Simulation summary

Q: What does PBE0-D3(BJ) give for the gas-phase reaction [SrF2]2 → 2 SrF2 (remark: not checked against measurements)?
A: The dissociation enthalpy at 298 K is 262.5 kJ/mol and the reaction entropy at 298 K and 1 bar is 179 J/(mol K).

Q: What does r²SCAN-D4//PBE0-D3(BJ) give for the gas-phase reaction [GaH2(OH)]2 → 2 GaH2(OH) (remark: not checked against measurements)?
A: The dissociation enthalpy at 298 K is 182.2 kJ/mol.

Q: What does ωB97M(2)//PBE0-D3(BJ) give for the gas-phase reaction [La(SiH3)3]2 → 2 La(SiH3)3 (remark: not checked against measurements; a species has a lower, rearranged form)?
A: The dissociation enthalpy at 298 K is 357.9 kJ/mol.

Q: What does ωB97M(2)//PBE0-D3(BJ) give for the gas-phase reaction [In(vinyl)Cl2]2 → 2 In(vinyl)Cl2 (remark: not checked against measurements)?
A: The dissociation enthalpy at 298 K is 126.6 kJ/mol.